Computed values

Calculations on rhombohedral ordered Mg0.5Cd0.5SnO3 [No. 146] with PBE+D3(BJ) yield an orientationally averaged effective hole mass (harmonic average) of 2.316 mₑ.

Calculations on monoclinic ordered Sn3PbS0.5Se2.5Te [No. 6] with DFT (r2SCAN) yield an orientationally averaged effective hole mass (harmonic average) of 0.711 mₑ.

Calculations on orthorhombic AuSbF4 [No. 65] with optB88-vdW (remark: doubtful) yield an orientationally averaged effective hole mass (harmonic average) of 3.842 mₑ.

With DFT (r2SCAN), we obtain for Se3MoO12 [P4] (remark: doubtful: the gap is so narrow that the bands may be inverted) an orientationally averaged effective hole mass (harmonic average) of 1.197 mₑ.

Calculations on Zr3Si3N8 [R3] (+1% uniaxial strain along [0001]) with DFT (PBE) yield an orientationally averaged effective hole mass (harmonic average) of 2.020 mₑ, an E(ε) − E(0) of 1.101 meV per atom and a uniaxial stress (+ tensile, − compressive) of 2.978 GPa.

Calculations on trigonal ordered In0.25Ga0.625Al0.125N [No. 156] ((0001) in-plane biaxial strain of +1.6%, no out-of-plane cell relaxation) with DFT (PBE) yield an orientationally averaged effective hole mass (harmonic average) of 0.497 mₑ, an E(ε) − E(0) of 7.182 meV per atom and a mean in-plane stress (negative in compression) of 5.607 GPa.

Calculations on rhombohedral Nb2PbO6 [No. 146] ((0001) in-plane biaxial strain of +1.5%, no out-of-plane cell relaxation) with DFT (PBEsol) (remark: doubtful) yield an orientationally averaged effective hole mass (harmonic average) of 2.260 mₑ.

Calculations on hexagonal HfSiC2 [No. 186] (+1.6% (0001) biaxial strain) with mBJ (remark: doubtful) yield an orientationally averaged effective hole mass (harmonic average) of 1.624 mₑ.

Calculations on monoclinic YGaIn2N4 [No. 6] (-1% [001] uniaxial strain) with DFT (PBEsol) yield an orientationally averaged effective hole mass (harmonic average) of 2.003 mₑ, an E(ε) − E(0) of 0.700 meV per atom and a uniaxial stress (+ tensile, − compressive) of -1.423 GPa.

Calculations on SiO2 [P6222] (+0.75% biaxial strain in the (10-10) plane) with DFT (PBE) (remark: doubtful) yield an orientationally averaged effective hole mass (harmonic average) of 2.704 mₑ.

With DFT-LDA, we obtain for tetragonal ordered PbTi0.5Hf0.5O3 [No. 123] an orientationally averaged effective hole mass (harmonic average) of 0.414 mₑ.

With PBE+D3(BJ), we obtain for monoclinic Li2GeS3 [No. 9] (remark: doubtful) an orientationally averaged effective hole mass (harmonic average) of 0.837 mₑ.

Calculations on rhombohedral ordered Hf0.5Zr0.5O2 [No. 166] with LDA+U yield an orientationally averaged effective hole mass (harmonic average) of 0.710 mₑ.

Calculations on rhombohedral Sr6Li2SbAsO12 [No. 148] (+0.8% (11-20) biaxial strain) with DFT (r2SCAN) (remark: doubtful) yield an orientationally averaged effective hole mass (harmonic average) of 2.178 mₑ.

With DFT (PBEsol), we obtain for monoclinic GaSc2B3N6 [No. 8] (remark: doubtful) an orientationally averaged effective hole mass (harmonic average) of 0.690 mₑ.

Calculations on K3NaS2O8 [P-3m1] (+2.4% biaxial strain in the (10-10) plane) with DFT (PBEsol) (remark: doubtful) yield an orientationally averaged effective hole mass (harmonic average) of 4.439 mₑ.

Calculations on rhombohedral ordered In0.5Al0.5ScO3 [No. 146] with LAK yield an orientationally averaged effective hole mass (harmonic average) of 1.862 mₑ.

With PBE+D3(BJ), we obtain for trigonal ordered GaTe0.25Se0.75 [No. 156] (-2.4% [11-20] uniaxial strain) an orientationally averaged effective hole mass (harmonic average) of 0.254 mₑ, an E(ε) − E(0) of 4.064 meV per atom and a uniaxial stress (+ tensile, − compressive) of -2.061 GPa.

Calculations on GeC3O8 [C2] with DFT (PBEsol) yield an orientationally averaged effective hole mass (harmonic average) of 2.056 mₑ, a G_Hill of 77.15 GPa, a Young's modulus (Voigt–Reuss–Hill average) of 180.6 GPa, a Poisson's ratio (Voigt–Reuss–Hill average) of 0.171 and a longitudinal wave speed c_L in a polycrystal of 7.258 km s⁻¹.

With DFT (PBE), we obtain for cubic ZnLiAs [No. 216] (in the unit cell of LiZnP) an orientationally averaged effective hole mass (harmonic average) of 0.152 mₑ, a G_Hill of 49.52 GPa, a Young's modulus (Voigt–Reuss–Hill average) of 124.8 GPa, an elastic stiffness constant C11 of 138.7 GPa and an elastic stiffness constant C12 of 60.78 GPa.

With GFN1-xTB (tight binding), we obtain for monoclinic GeSi2N4 [No. 6] (+1% (100) biaxial strain) an orientationally averaged effective hole mass (harmonic average) of 1.912 mₑ, an E(ε) − E(0) of 2.119 meV per atom and a mean in-plane stress (negative in compression) of 2.903 GPa.

Calculations on hexagonal PbYPI2 [No. 187] (at 2 GPa) with PBE+D3(BJ) yield an orientationally averaged effective hole mass (harmonic average) of 0.571 mₑ.

With DFT (PBEsol), we obtain for orthorhombic ordered GaP0.5As0.5 [No. 31] an orientationally averaged effective hole mass (harmonic average) of 0.153 mₑ.

With MS2, we obtain for hexagonal ordered Ge1.5Si1.5N4 [No. 174] (+0.5% (0001) biaxial strain) (remark: doubtful) an orientationally averaged effective hole mass (harmonic average) of 3.639 mₑ.